First-principles data

| compound | symmetry | case | method | remark | result |
|---|---|---|---|---|---|
| wurtzite GaN | - | aluminum–nitrogen defect pair (Al<sub>Ga</sub>–N<sub>i</sub>), lowest-energy structure taken separately for each charge | r²SCAN | not checked against measurements | relaxation volume (charge +1, Fermi level at the valence band top) 11.1 Å³; relaxation volume (charge +1, Fermi level at the conduction band bottom) 16.8 Å³; slope of the formation energy with tensile biaxial strain in the (001) plane (charge +1, Fermi level at the valence band top) -243 meV/%; slope of the formation energy with tensile strain under uniaxial stress along [100] (charge +1, Fermi level at the valence band top, minimum over orientations) -103 meV/%; slope of the formation energy with tensile strain under uniaxial stress along [100] (charge +1, Fermi level at the valence band top, maximum over orientations) -40 meV/% |
| wurtzite BeO | P63mc | F on O's site next to a vacancy of O, in its lowest form at each charge | DD-r2SCAN | not checked against measurements | relaxation volume (charge 0) 1.7 Å³; slope of the formation energy with tensile biaxial strain in the (001) plane (charge 0) -71 meV/%; slope of the formation energy with tensile strain under uniaxial stress along [100] (charge 0, minimum over orientations) -74 meV/%; slope of the formation energy with tensile strain under uniaxial stress along [100] (charge 0, maximum over orientations) 40 meV/% |
| diamond-cubic Ge | - | substitutional selenium, lowest-energy structure taken separately for each charge | r²SCAN | - | relaxation volume (charge 0) 15.9 Å³; slope of the formation energy with tensile biaxial strain in the (001) plane (charge 0) -93 meV/%; slope of the formation energy with tensile strain under uniaxial stress along [110] (charge 0) -45 meV/% |
| 4H-SiC | - | carbon–nitrogen defect pair (C<sub>Si</sub>–N<sub>C</sub>), lowest-energy structure taken separately for each charge | DD-r2SCAN | not checked against measurements | relaxation volume (charge 0) -7.4 Å³; slope of the formation energy with tensile biaxial strain in the (001) plane (charge 0) 118 meV/%; slope of the formation energy with tensile strain under uniaxial stress along [100] (charge 0, minimum over orientations) -12 meV/%; slope of the formation energy with tensile strain under uniaxial stress along [100] (charge 0, maximum over orientations) 167 meV/% |
| m-HfO<sub>2</sub> | - | magnesium–tin defect pair (Mg<sub>Hf</sub>–Sn<sub>Hf</sub>), lowest-energy structure taken separately for each charge | HSE | the pair may not be bound; not checked against measurements | relaxation volume (charge -4, Fermi level at the valence band top) 17.9 Å³; relaxation volume (charge -4, Fermi level at the conduction band bottom) 17.7 Å³; slope of the formation energy with tensile biaxial strain in the (001) plane (charge -4, Fermi level at the valence band top) -361 meV/%; slope of the formation energy with tensile strain under uniaxial stress along [100] (charge -4, Fermi level at the valence band top) -262 meV/% |
| cubic In<sub>2</sub>O<sub>3</sub> | - | zinc–zirconium defect pair (Zn<sub>In</sub>–Zr<sub>In</sub>), lowest-energy structure taken separately for each charge | r²SCAN | not checked against measurements | relaxation volume (charge 0) -5.0 Å³; slope of the formation energy with tensile biaxial strain in the (001) plane (charge 0, minimum over orientations) 45 meV/%; slope of the formation energy with tensile biaxial strain in the (001) plane (charge 0, maximum over orientations) 64 meV/%; slope of the formation energy with tensile strain under uniaxial stress along [110] (charge 0, minimum over orientations) 14 meV/%; slope of the formation energy with tensile strain under uniaxial stress along [110] (charge 0, maximum over orientations) 30 meV/% |
| zinc-blende GaP | F-43m, #216 | zinc–hydrogen defect pair (Zn<sub>Ga</sub>–H<sub>i</sub>), lowest-energy structure taken separately for each charge | HSE | the pair may not be bound; not checked against measurements | relaxation volume (charge -2, Fermi level at the valence band top) 3.3 Å³; relaxation volume (charge -2, Fermi level at the conduction band bottom) 9.6 Å³; slope of the formation energy with tensile biaxial strain in the (001) plane (charge -2, Fermi level at the valence band top, minimum over orientations) -23 meV/%; slope of the formation energy with tensile biaxial strain in the (001) plane (charge -2, Fermi level at the valence band top, maximum over orientations) -20 meV/%; slope of the formation energy with tensile strain under uniaxial stress along [110] (charge -2, Fermi level at the valence band top, minimum over orientations) -16 meV/%; slope of the formation energy with tensile strain under uniaxial stress along [110] (charge -2, Fermi level at the valence band top, maximum over orientations) -3 meV/% |
| rock-salt MgO | - | gallium–gallium defect pair (Ga<sub>Mg</sub>–Ga<sub>Mg</sub>), lowest-energy structure taken separately for each charge | DD-r2SCAN | the pair may not be bound; not checked against measurements | relaxation volume (charge +2, Fermi level at the valence band top) -0.1 Å³; relaxation volume (charge +2, Fermi level at the conduction band bottom) 20.6 Å³; slope of the formation energy with tensile biaxial strain in the (001) plane (charge +2, Fermi level at the valence band top, minimum over orientations) -4 meV/%; slope of the formation energy with tensile biaxial strain in the (001) plane (charge +2, Fermi level at the valence band top, maximum over orientations) 4 meV/%; slope of the formation energy with tensile strain under uniaxial stress along [110] (charge +2, Fermi level at the valence band top, minimum over orientations) -6 meV/%; slope of the formation energy with tensile strain under uniaxial stress along [110] (charge +2, Fermi level at the valence band top, maximum over orientations) 2 meV/% |
| beta-Ga<sub>2</sub>O<sub>3</sub> | - | iron–germanium defect pair (Fe<sub>Ga</sub>–Ge<sub>Ga</sub>), lowest-energy structure taken separately for each charge | DD-r2SCAN | the pair may not be bound; not checked against measurements | relaxation volume (charge +2, Fermi level at the valence band top) -1.3 Å³; relaxation volume (charge +2, Fermi level at the conduction band bottom) 13.1 Å³ |
| A-La<sub>2</sub>O<sub>3</sub> | - | aluminum–zirconium defect pair (Al<sub>La</sub>–Zr<sub>La</sub>), lowest-energy structure taken separately for each charge | DD-r2SCAN | not checked against measurements | relaxation volume (charge -1, Fermi level at the valence band top) -7.6 Å³; relaxation volume (charge -1, Fermi level at the conduction band bottom) -8.1 Å³; slope of the formation energy with tensile biaxial strain in the (001) plane (charge -1, Fermi level at the valence band top) 213 meV/%; slope of the formation energy with tensile strain under uniaxial stress along [100] (charge -1, Fermi level at the valence band top, minimum over orientations) -29 meV/%; slope of the formation energy with tensile strain under uniaxial stress along [100] (charge -1, Fermi level at the valence band top, maximum over orientations) 76 meV/% |
| V<sub>2</sub>N | P-31m, #162 | interstitial carbon diffusion, on the way C takes a site of N and pushes that atom out, at the highest saddle for diffusion in three dimensions, C next to 6 V | r²SCAN | rough, from a coarse k-mesh | relaxation volume 5.9 Å³ |
| wurtzite AlN | P6<sub>3</sub>mc, #186 | calcium–titanium defect pair (Ca<sub>Al</sub>–Ti<sub>Al</sub>), lowest-energy structure taken separately for each charge | DD-r2SCAN | not checked against measurements | relaxation volume (charge +1, Fermi level at the valence band top) 14.7 Å³; relaxation volume (charge +1, Fermi level at the conduction band bottom) 21.7 Å³; slope of the formation energy with tensile biaxial strain in the (001) plane (charge +1, Fermi level at the valence band top) -266 meV/%; slope of the formation energy with tensile strain under uniaxial stress along [100] (charge +1, Fermi level at the valence band top, minimum over orientations) -107 meV/%; slope of the formation energy with tensile strain under uniaxial stress along [100] (charge +1, Fermi level at the valence band top, maximum over orientations) -88 meV/% |
| Al<sub>3</sub>Ni<sub>2</sub> | P-3m1, #164 | V_Al–F complex, lowest-energy Al site, F coordinated by 2 Al, one Ni atom moved from its own sublattice to the Al sublattice | r²SCAN | rough, from a coarse k-mesh | relaxation volume 0.8 Å³ |
| NiSi<sub>2</sub> | Fm-3m, #225 | single additional Pt atom, in a Ni site, the original Ni pushed off it | r²SCAN | the real crystal may never be dilute in its defects | relaxation volume (192-site supercell) 16.4 Å³; distance from the defect atom to the nearest Si atom 2.44 Å; Bader charge of the Pt defect atom -2.18 e |
| zinc-blende GaAs | F-43m, #216 | oxygen–silicon defect pair (O<sub>As</sub>–Si<sub>Ga</sub>), lowest-energy structure taken separately for each charge | HSE | - | relaxation volume (charge +2, Fermi level at the valence band top) -1.8 Å³; relaxation volume (charge +2, Fermi level at the conduction band bottom) 36.0 Å³; slope of the formation energy with tensile biaxial strain in the (001) plane (charge +2, Fermi level at the valence band top, minimum over orientations) -25 meV/%; slope of the formation energy with tensile biaxial strain in the (001) plane (charge +2, Fermi level at the valence band top, maximum over orientations) 77 meV/%; slope of the formation energy with tensile strain under uniaxial stress along [110] (charge +2, Fermi level at the valence band top, minimum over orientations) -24 meV/%; slope of the formation energy with tensile strain under uniaxial stress along [110] (charge +2, Fermi level at the valence band top, maximum over orientations) 90 meV/% |
| Ni | Fm-3m, #225 | interstitial bromine atom, ferromagnetic, most stable configuration, Br surrounded by 6 Ni atoms, Ni lattice allowed to relax | RPBE | rough, from a coarse k-mesh | relaxation volume 28.2 Å³ |